At the r2SCAN+rVV10 level, the reaction PH3(g) → PH2* + H* (dissociative adsorption) at neighbouring atoms of two dimers in one row (bare Ge and bare Ge) on 2×1-reconstructed clean Si(001) (slab model with a 2.36 nm² lateral cell) (remark: this method missed its lab check on barriers; a higher saddle may lie on the way; the path was followed in a higher electronic state) shows an E_TS relative to separated reactants of -0.24 eV and an activation energy for the back reaction of 1.27 eV.

At the r2SCAN with HSE06 band edges level, a Nb-for-Si substitution in sinoite (Si2ON2) (remark: this method missed its lab check) shows a most positive thermodynamically stable charge state of 1 e.

According to transition-state theory on rev-vdW-DF2//r2SCAN+rVV10, the reaction MoCl5 → MoCl4* + Cl* at a full inhibitor layer of CF3C2H4SH (bound by CF3C2H4SH + OH* → C3H4SF3* + H2O; 2.7 per nm²) on amorphous Al2O3 with 7.2 OH per nm² (1.11 nm² cell, gas at 10 Pa) (remark: not checked against measurements; a product has no bond to the surface, and might desorb; a surface atom is drawn up, over an unknown barrier; from a constrained structure, not a true saddle; one patch of a glass that a learned potential made; other bonds change too; the product can fall back, so it assumes a further step that takes 1 s; the slab has a lower form; with estimated vibrations) has a log10(r_net / s⁻¹) per site at 250 °C, competing reactions neglected of -2.3, a log10(r_net / s⁻¹) per site at 400 °C, competing reactions neglected of -3.7 and a log10(r_net / s⁻¹) per site at 550 °C, competing reactions neglected of -5.6.

At the scalar-relativistic r2SCAN level, an isolated pair of neutral Al and Ga atoms (lowest electronic state found, head-on collision, by centre-of-mass energy) (remark: not checked against measurements) shows a distance of closest approach at 1 eV of 1.819 Å, a distance of closest approach at 3 eV of 1.692 Å, a distance of closest approach at 10 eV of 1.458 Å, a distance of closest approach at 30 eV of 1.182 Å, a distance of closest approach at 100 eV of 0.897 Å and a distance of closest approach at 300 eV of 0.684 Å.

According to r2SCAN+rVV10 with PBEsol's Born charges and ε∞, rutile TiO2 with 1 Ga for Ti and 1 Ta for Ti in 8 formula units (lowest arrangement found, stress-free, space group Cm, the ideal rutile cell's axes a ≤ b, single domain at 0 K and fixed strain) (remark: this method missed its lab check; the cell is polar, so this may be a frozen ferroelectric's response; undoped rutile TiO2 comes out much too soft) has a smallest principal component of the static permittivity tensor of 99.7, a median eigenvalue of the static permittivity tensor ε_s of 119 and a largest principal zero-frequency dielectric constant of 171.

At the HSE06 level, Hg on Zr's site in monoclinic ZrO2 (space group P21/c) (net spin 0 μB at charge 0 and 1 μB at charge -1, in a metastable form at charge 0) (remark: a lower electronic state was found; one charge is never the lowest (negative U); the host also self-traps holes; such energies were too low in their lab check) shows a vertical photoionisation energy for hole release from charge state 0 of 2.11 eV.

According to PBEsol, perovskite SrHfO3 ((110) film at -2% biaxial strain, space group Pnma, pseudocubic axes a ≤ b, single domain at 0 K and fixed strain) (remark: not checked against measurements) has a smallest principal component of the static permittivity tensor of 23.1, a median eigenvalue of the static permittivity tensor ε_s of 24.2 and a largest principal zero-frequency dielectric constant of 29.8.

According to PBEsol, cleavage along a (0001) plane doped with Re at Co sites in hexagonal Co (space group P63/mmc, hexagonal) (1 Re per 4 primitive in-plane unit cells (planar density 4.78 × 10¹⁴ cm⁻²), electrically neutral cell, fracture plane between layers initially 1.98 Å apart) has an unrelaxed separation energy at an opening displacement of 0.25 Å of 0.463 J m⁻², an unrelaxed separation energy at an opening displacement of 0.45 Å of 1.167 J m⁻², an unrelaxed separation energy at an opening displacement of 0.54 Å of 1.512 J m⁻², an unrelaxed separation energy at an opening displacement of 0.65 Å of 1.930 J m⁻², an unrelaxed separation energy at an opening displacement of 0.9 Å of 2.815 J m⁻² and an unrelaxed separation energy at an opening displacement of 1.4 Å of 4.100 J m⁻².

At the r2SCAN level, a Ga atom (bonded to 4 O; to 5 O without the defect; 3.84 Å from the defect) at an O vacancy (charge +2; the missing O was bonded to 2 In, 1 Ga and 1 Zn; nearest metals Ga at 2.1 Å, In at 2.3 Å, Zn at 2.5 Å, In at 2.7 Å and Ga at 3.6 Å) in a-In–Ga–Zn–O with cation ratio In:Ga:Zn = 1:3:2 (remark: not checked against measurements; a learned potential made the glass; includes a lasting rearrangement of the glass; without the cell's charged background, about 0.2 eV higher per unit of positive charge; with the core hole its sign may differ) shows a Ga 1s XPS binding energy shift (initial-state approximation) referenced to the mean of all Ga sites in the defect-free film of -0.46 eV and an initial-state Ga 1s core-level binding energy shift relative to the same atom in the defect-free structure of 0.06 eV.

At the harmonic transition-state theory on optB88-vdW//rev-vdW-DF2 level, the reaction cyclo[C(CCH2)CHCH(O)CHCH]* + O* → cyclo[C(CCH)CHCH(O)CHCH]* + OH* on Ru(10-11) (remark: the same calculation in rev-vdW-DF2 missed its lab check on barriers) shows a log10 of the forward rate constant in s⁻¹ at 200 °C, per site at unit coverages of -1.1, a log10 of the forward rate constant in s⁻¹ at 300 °C, per site at unit coverages of 1.3, a log10 of the forward rate constant in s⁻¹ at 400 °C, per site at unit coverages of 3.0 and a log₁₀(k_−1/s⁻¹), reverse step, per site with θ = 1 for each reacting adsorbate, T = 300 °C of 3.3.

According to CCSD(T)//ωB97X-D3(BJ), electron-impact ion-pair formation from gas-phase V(OH)2 yielding V(OH)⁺ and OH⁻ (remark: not checked against measurements) has a thermodynamic threshold energy at 0 K of 10.42 eV.

At the r2SCAN+rVV10 level, the reaction Y-O + H2O → Y-OH + H-O of one molecule with one Y-O bond in amorphous Y2Si2O7 (at one 2.39 Å bond picked for a low transition state, with the attacked Y bonded to 8 O, and the leaving O to 1 Si and 2 Y at angles of 92° and 112° to the bond) (remark: a learned potential made the glass; other bonds change too; the molecule falls apart with no barrier) shows a ΔE_ZPE for the reaction (starting from the free gas and the empty glass) of 0.10 eV.

At the r2SCAN+rVV10 level, the reaction Si-H* + Hf(NEtMe)4 → Si-Hf(NEtMe)3* + HNEtMe (ligand exchange on a hydrogen-ended surface) on Si(111) terminated by one H atom per outermost Si atom (slab model with a 1.15 nm² lateral cell) (remark: crowded by its periodic images) shows a transition-state interatomic distance of the H–N bond made in the reaction of 1.30 Å, a transition-state interatomic distance of the Hf–Si bond made in the reaction of 4.55 Å, a R(Si-H) in the transition-state geometry, bond broken of 1.86 Å, a R(Hf-N) in the transition-state geometry, bond broken of 2.17 Å and a minimum possible magnitude of the imaginary frequency at the saddle point of 886 cm-1.

At the transition-state theory on r2SCAN+rVV10 level, the reaction O-H* + Ru(EtCp)2 → O-Ru(EtCp)* + EtCpH (Ru(EtCp)2 = bis(ethylcyclopentadienyl)ruthenium) at a full inhibitor layer of acetic acid (bound by AcOH + OH* → C2H3O2* + H2O; 4.1 per nm²), less one molecule per cell, on amorphous TiO2 with 4.1 OH/nm² (10 Pa gas pressure, 1.46 nm² cell) (remark: not checked against measurements; an unconfirmed saddle; one patch of a glass that a learned potential made; with estimated vibrations) shows an Arrhenius activation energy of the reaction from the adsorbed state at 250 °C of 2.12 eV, a lg(A/s⁻¹) for the forward reaction of the adsorbed reactant, T = 250 °C of 12.7, a base-10 logarithm of the unimolecular rate constant from the adsorbed state in s⁻¹ at 250 °C of -7.7, a log10(k_−1/s⁻¹) for the reverse step at 250 °C of 0.8 and a log10 of the reactive uptake coefficient at 250 °C of -16.8.

According to DD-r2SCAN, a defect pair of Li in an interstitial position and a C-for-O substitution in monoclinic HfO2 (space group P21/c, monoclinic) (energetically preferred configuration in each charge state) (remark: not checked against measurements) has a (1+/0) level relative to the valence band maximum of 2.90 eV, a pressure coefficient of ε(+1/0) − E_V of -11 meV/GPa and a linear pressure coefficient of E_CBM − ε(+1/0) of 19 meV/GPa.

At the harmonic transition-state theory on optB88-vdW//rev-vdW-DF2 level, the surface dissociation step CCH2CH2C(ad) → 2 CH2C(ad) on iridium(111) (remark: the same calculation in rev-vdW-DF2 missed its lab check on barriers) shows a lg(k_fwd/s⁻¹) at 200 °C of -0.7, a lg(k_fwd/s⁻¹) at 300 °C of 1.9, a lg(k_fwd/s⁻¹) at 400 °C of 3.8 and a log₁₀(k_−1/s⁻¹), reverse step, per site with θ = 1 for each reacting adsorbate, T = 300 °C of 2.1.